{"compound": "Si", "space_group": "Fd-3m", "system": "Be_i at the Lomer dislocation, Burgers vector 1/2⟨110⟩, line along ⟨110⟩, glide plane (001), core structure: 5/7 ring, one defect per 15.4 Å of line", "method": "HSE06 on r²SCAN geometries", "remark": "the same calculation in r2SCAN missed its lab check; may be much too strong, as the cell's other dislocations add to the shear; the clean core has a lower form, which was corrected for; the crystal between the cell's cores is strongly sheared", "dislocation binding energy for a Fermi level 0.23 eV above the valence band maximum, positive if attractive [eV]": 0.63, "dislocation binding energy for a Fermi level 0.93 eV above the valence band maximum, positive if attractive [eV]": 1.26}